DFT results

We ran DFT (PBEsol) on Ta4Nb2C2N (space group P1) and found that its heat of formation is -0.78 eV per atom.
We ran DFT-LDA on InGa$_5$N$_6$ (space group Pm, no. 6) (remark: doubtful: it includes the strain energy of another functional's geometry) and found that its heat of formation is -0.58 eV per atom.
When PdNiSi (space group P-62m) is calculated with r2SCAN meta-GGA, the heat of formation is -0.61 eV per atom.
When trigonal Cs3Sb2Br9 (space group P-3m1) is calculated with r2SCAN+D3(BJ)-ATM, the heat of formation is -1.53 eV per atom.
We ran PBE+D3(BJ) on ε-Ag3Sn (space group Pmmn) (remark: doubtful: it includes the strain energy of another functional's geometry) and found that its heat of formation is -0.04 eV per atom. Experimentally, Ag3Sn (Pmmn) has a formation enthalpy of -16.7 kJ/mol (ε, 298 K, nominal composition Ag0.744Sn0.256, tin solution calorimetry).
We ran DFT (PBE) on SnPbSi$_6$ (space group R3m, no. 160) and found that its heat of formation is 0.23 eV per atom.
When Si4GeC3 (space group P-43m) is calculated with DFT-LDA, the heat of formation is 0.21 eV per atom.
When CdAgAsO$_4$ (space group Cmcm, no. 63) is calculated with MACE-MPA-0 (machine-learned potential), the heat of formation is -1.14 eV per atom.